Simulation summary

Crystal & Space group & System & Method & Remark & Result \\
\hline
homogeneous gas reaction Zn(C₂H₅)₂ + NH₂ → Zn(C₂H₄)(C₂H₅) + NH₃ (abstraction route) & - & - & PBE0-D3(BJ)//ωB97X-D3(BJ) & the same calculation in ωB97M-V missed its lab check on activation energies & enthalpy of the doublet transition state relative to the separated reactants at 298 K -39.2 kJ mol⁻¹ \\
W diffusion along the coincidence interface of Ru(0001) with Si-terminated 3C-SiC(111) & - & 4:3 coincidence cell, rotation angle 30°, SiC strained by 1.4% and 1.4% & r2SCAN & this method missed its lab check; an idealized interface & migration energy of the substitutional tungsten–ruthenium vacancy complex along [21̄1̄0] 2.42 eV; migration energy of the substitutional tungsten–ruthenium vacancy complex along [011̄0] 2.42 eV \\
monoclinic HfO2(010) between TiN(001) electrodes with 3.7 more O per nm² & - & O atom (bonded to 1 Ti at 1.87 Å and 2 Hf at 2.07 to 2.27 Å; 2.0 Å from the defect's centre; 2.1 Å into the monoclinic HfO2(010) from the electrode's outer plane) at a Ti vacancy (in the electrode's outer plane) in a stack & r2SCAN & one small model of the interface; includes a wider rearrangement of the stack; atoms move off their sites & topological (Bader) charge of O in the ground state -1.32 e; occupancy gain of the atom carrying the core hole (states within about ±1 eV of EF) 0.00 \\
diamond-cubic Ge & Fd3̄m & Sb(Ge)-V(Ge) complex, at the measured lattice, charge -3, atom: Sb with 6 Ge at 2.66 to 3.28 Å, part of the defect & r2SCAN & - & QTAIM atomic charge of Sb in the ground state 0.16 e \\
amorphous In-Ga-Zn-O (In:Ga:Zn = 10:1:1) & - & O atom (bonded to 4 In; 2.84 Å from the defect) at an O vacancy (charge +2; the missing O was bonded to 3 In and 1 Ga; nearest metals Ga at 2.0 Å, In at 2.3 Å, In at 2.4 Å, In at 2.9 Å and In at 3.5 Å) & HSE06 on r2SCAN geometries & such values missed their lab check; a learned potential made the glass; includes a lasting rearrangement of the glass & C_Q (e²qQ/h) of ¹⁷O 1.76 MHz \\
amorphous InGaZnO4 & - & Ga atom (neighbours O at 1.83, 1.90 and 1.91 Å; H at 1.52 Å; nearest metal Zn at 2.85 Å; 1.52 Å from the defect) at an O vacancy holding one H (charge -1; as H on metal; the missing O was bonded to 1 In, 1 Ga and 1 Zn; nearest metals Zn at 1.7 Å, In at 1.9 Å, Ga at 2.3 Å, Ga at 2.6 Å and Ga at 3.1 Å) & LAK ΔSCF on r2SCAN geometries & not checked against measurements; a learned potential made the glass; it may ionize in a larger cell; metals trap two of the electrons, and in HSE06 such forms are almost never as stable as charge +1; without the cell's charged background, about 0.2 eV higher per unit of positive charge & Ga 2p binding energy relative to the average for gallium in the defect-free film -0.36 eV \\
ordered Hf₀.₅Zr₀.₅O₂ & Pc & W(Hf) center, polar orthorhombic phase, Hf and Zr in alternate (001) planes, charge -2, spin 1, about C1 symmetry, nucleus: O with 1 Hf at 2.10 Å, 1 W at 2.10 Å and 2 Zr at 2.14 to 2.20 Å, 2.1 Å from the atom with the most spin & HSE06 & this charge is never the stable one & a_iso(¹⁷O) 1.19 MHz; electron–nuclear dipolar coupling constant T for ¹⁷O (A∥ = A_iso + 2T) 2.38 MHz; ¹⁷O CQ -1.35 MHz; EFG asymmetry parameter η 0.58; Voronoi atomic spin population ρ 0.048 electrons; p contribution to the site's PAW-sphere spin magnetisation 0.007 electrons \\
reaction Al(CH3)2Cl* → Al(CH3)2* + Cl* on Al-terminated θ-CuAl2(001) precovered with 8.2 Cl per nm² & - & 1.46 nm² surface supercell & optB88-vdW//rev-vdW-DF2 & the same calculation in rev-vdW-DF2 missed its lab check on clean surfaces' barriers; the surface itself rearranges; the layer rearranges into a higher form than its reference, and a lower one may exist; only an estimate, as no saddle converged; it binds differently on the clean surface & change in transition-state energy from the clean surface, with both energies relative to the gas 1.85 eV \\
wurtzite AlN & - & Hf(Al)-O(N) complex, charge +1, spin 1/2, about C1 symmetry, nucleus: N with 3 Al at 1.87 to 1.90 Å and 1 Hf at 2.10 Å, 2.1 Å from the atom with the most spin & HSE06 & - & isotropic part of the nitrogen-14 hyperfine tensor 13.5 MHz; nitrogen-14 anisotropic hyperfine parameter (A∥ − a)/2 1.84 MHz; ¹⁴N quadrupole coupling constant e²qQ/h -0.80 MHz; EFG asymmetry parameter η 0.24; Voronoi atomic spin population ρ 0.041 electrons; integrated s spin density inside the atomic PAW sphere 0.004 electrons \\
amorphous In-Ga-Zn-O (In:Ga:Zn = 1:3:6) & - & O atom (of a hydroxyl; neighbours Zn at 1.98 Å (which has 4 O), Zn at 2.15 Å (5 O), In at 2.33 Å (6 O); H at 0.983 Å; 0.98 Å from the defect) at interstitial H (charge +1; as a hydroxyl; nearest metals Zn at 2.4 Å, Zn at 2.4 Å, Zn at 2.5 Å, In at 2.8 Å and Ga at 2.8 Å), broadening of 1 eV, energy axis shifted so the ZnO peak matches experiment & r2SCAN with a full core hole & not checked against measurements; a learned potential made the glass; includes a lasting rearrangement of the glass & O K-edge absorption cross section at the 1st of 2 peaks 1.19 Mb; maximum cross-section σ_max of O K-edge absorption peak 2 of 2 1.40 Mb \\
monoclinic HfO₂(001) after amination, with bridge-bonded NH₂ at 3.8 nm⁻² and bridge-bonded OH at 3.8 nm⁻² & - & surface N atom (bonded to H and 2 Hf, and to Mo of the adsorbate; 0.1 Å above the adsorbate-free surface's top heavy atom) beside the adsorbed product of the step N-H* + MoO2Cl2 → N-MoO2Cl* + HCl, at a coverage of 0.95/nm² & PBEsol ΔSCF on r2SCAN+rVV10 geometries & its lab check passed, but had no case like this; the surface is metastable, as it has a lower form; the product may have lower forms & N 1s BE (vs. E_vac of the adsorbate-free surface, one-point calibration to experiment) 401.74 eV \\
hydroxyl-terminated α-Al₂O₃(0001) (15.3 μ-OH/nm²) & - & band of the Mo-F stretch of F bonded to Mo (mixed with the Al-O stretch of OH bonded to two Al; one mode per cell) at the reacting site before the step O-H* + (O)2MoF4* → (O)3MoF3* + HF (earlier: MoF6 binds at O-H and loses F as HF, then the grafted group loses F as HF to another O-H), 1.4 nm² supercell & PBEsol & such values missed their lab check in r2SCAN+rVV10; less sure, as it couples to atoms that were held & ν̃_harm 567 cm-1 \\
RuHF₄ + H₂ → RuH₂F₃ + HF (gas-phase protonolysis) & - & - & ωB97M-V//ωB97X-D3(BJ) & - & Eckart tunneling factor at the highest transition state at 100 °C, quartet path 29000; Eckart tunneling factor at the highest transition state at 200 °C, quartet path 290; Eckart tunneling factor at the highest transition state at 300 °C, quartet path 30; Eckart tunneling factor at the highest transition state at 400 °C, quartet path 9.4 \\
amorphous In-Ga-Zn-O (In:Ga:Zn = 3:2:1) & - & In atom (bonded to 6 O; 3.81 Å from the defect) at an O vacancy (charge 0; the missing O was bonded to 2 In and 1 Ga; nearest metals In at 1.7 Å, In at 1.9 Å, Ga at 2.6 Å, Ga at 3.1 Å and Ga at 3.4 Å) & r2SCAN & not checked against measurements; a learned potential made the glass; with the core hole its sign may differ & In 1s binding energy shift in the initial-state approximation, relative to the In mean in the pristine film 0.03 eV; ΔEB(In 1s, initial state) with respect to the same site in the defect-free cell -0.02 eV \\
Si(110), with one H on each top Si atom & - & ordered monolayer of the alkyne C10H18 (Si-H* + R-C≡CH → Si-CH=CHR*, R = octyl), 3.19 molecules per nm², 2 per cell & optB88-vdW on rev-vdW-DF2 geometries & this kind of calculation missed its lab check; such changes were mostly too negative & Φ_coated − Φ_uncoated (step in E_vac at zero band bending) -0.75 eV \\
pristine W(110) & - & intact adsorbed W(CO)6, at a coverage of 0.88/nm² & r2SCAN on r2SCAN+rVV10 geometries & partly dissociated, with a bond stretched by over 18%; at best metastable, as a reacted form is lower & adsorbate-modified work function 5.11 eV \\